Within r²SCAN, the (10-10) facet of GdPdSb (space group No. 186) is found to have a DFT-r2SCAN reaction barrier for H2 dissociation from the adsorbed molecular precursor of 0.18 eV, a r2SCAN H2(g) dissociative chemisorption barrier of 0.04 eV, an energy of dissociatively adsorbed H2 with adjacent fragments, using the r²SCAN functional of -0.25 eV, a TS energy for H2 bond scission calculated with the r2SCAN meta-GGA of 0.04 eV and a ΔE_ads of undissociated H2 at the r²SCAN level of -0.14 eV.